r2SCAN+U gives triclinic Cs₂Np₃O₁₄Se₂ [P1̄] a calculated smallest direct band-gap energy E_g,dir of 1.87 eV and a calculated E_g^SOC of 1.43 eV.